Formula	Symmetry	Theory	Result	observed
Tl3La2CeSe6	C2/m	r²SCAN+rVV10	site moments (Ce) 1.01 μB	-
Mn2Fe5Al	I4/mmm	DFT (r2SCAN)	site moments (Al) -0.14 μB	-
Rh2Pt6Cu	C2/m	DFT (r2SCAN)	site moments (Rh) 0.86 μB; site moments (Cu) 0.08 μB	-
NiPt2Zn	Cmmm	DFT (r2SCAN)	site moments (Ni) 0.88 μB; site moments (Pt) 0.17 μB	-
Co3Rh2	C2/m	DFT (r2SCAN)	site moments (Rh) 0.91 μB	-
Rb2Cu3AcF12	R-3m	DFT (r2SCAN)	site moments (Cu) 0.95 μB	-
RbYbInTe3	Cmcm	r²SCAN+rVV10	site moments (Yb) 0.14 μB	-
MnIrSi	P-62m	DFT (r2SCAN)	site moments (Mn) 3.78 μB; site moments (Ir) 0.21 μB	MnIrSi (Pnma): ordered moment = 3.8 μB (for Mn, non-collinear cycloidal magnetic structure, neutron scattering)
EuInN	P4/nmm	DFT (r2SCAN)	site moments (Eu) 6.45 μB; site moments (N) -0.16 μB	-
TlGdCu2F8	I422	r²SCAN+U	site moments (Gd) 6.89 μB; site moments (Cu) 0.79 μB; site moments (F) 0.05 μB	-
Na2CdUS4	P2/m	DFT (r2SCAN)	site moments (U) 1.92 μB	-
CoCu2Al3	P4/mmm	DFT (r2SCAN)	site moments (Co) 0.90 μB	-
Ni2MnGeO6	R3	r²SCAN+U	site moments (Mn) -2.62 μB	-
Cs2MoCl6	Fm-3m	r²SCAN+U+rVV10	site moments (Mo) 1.45 μB	-
Rb2NaCrOF5	Fmm2	r²SCAN+U	site moments (Cr) 1.63 μB; site moments (O) -0.15 μB	-
Na3TcO4	P2/c	DFT (r2SCAN)	site moments (Tc) 1.04 μB	-
LiV(HPO4)(PO4)	P21	r²SCAN+U	site moments (V) 0.79 μB	-
Li3Nb6O11	P-3m1	DFT (r2SCAN)	site moments (Nb) 0.17 μB	-
Ti4FePt5	P4/mmm	DFT (r2SCAN)	site moments (Fe) 3.02 μB	-
KCd2F6	P-31m	DFT (r2SCAN)	site moments (Cd) 0.11 μB; site moments (F) 0.14 μB	-
MgWNi14	P4/mmm	DFT (r2SCAN)	site moments (W) -0.08 μB	-
KMgNpCl6	P-31c	r²SCAN+U	site moments (Np) 3.71 μB	-
CuFe3(PO4)4	Pm	r²SCAN+U	site moments (Cu) -0.95 μB	-
Li2MnBr6	R-3	r²SCAN+U+rVV10	site moments (Mn) 3.57 μB; site moments (Br) -0.10 μB	-
Pu(HSO4)2(SO4)	P-1	r²SCAN+U	site moments (Pu) 3.63 μB	-
KPtO3	R-3	DFT (r2SCAN)	site moments (Pt) 0.32 μB; site moments (O) 0.18 μB	-
CrRh12Pt3	P4/mmm	DFT (r2SCAN)	site moments (Cr) 2.57 μB	-
CsNiPO4·6H2O	F-43m	r²SCAN+U	site moments (Ni) 1.76 μB	-
Co2ZnGa2	P4/mbm	DFT (r2SCAN)	site moments (Co) 0.96 μB	-
Ra2AmWO6	Fm-3m	r²SCAN+U	site moments (Am) 5.66 μB; site moments (W) 0.35 μB; site moments (O) -0.04 μB	-
Fe4Zn5	I4/mmm	DFT (r2SCAN)	site moments (Fe) 2.80 μB	-
Hf4Co3Ru	I4/mmm	DFT (r2SCAN)	site moments (Hf) -0.14 μB; site moments (Ru) 0.22 μB	-